Calculated properties

## KTaS2 [P63/mmc]
r2SCAN results
E_f: -1.33 eV atom⁻¹

## BaHf(BO3)2 [R-3, #148]
r2SCAN0 results
E_f: -3.27 eV atom⁻¹

## BSb3N [P321]
r2SCAN results
E_f: -0.47 eV atom⁻¹

## CoAsO4 [Cmmm]
r2SCAN results
E_f: -1.26 eV atom⁻¹

## Sc4Ru3Al [Im-3m, #229]
r2SCAN results
E_f: -0.56 eV atom⁻¹

## Lu2W3O12 (lutetium tungstate) [R3, #146]
r2SCAN results
E_f: -2.76 eV atom⁻¹

## NaPtRhO4 [Imma]
r2SCAN results
E_f: -1.08 eV atom⁻¹

## LiNi4H5 [I4/m, #87]
r2SCAN results
E_f: -0.11 eV atom⁻¹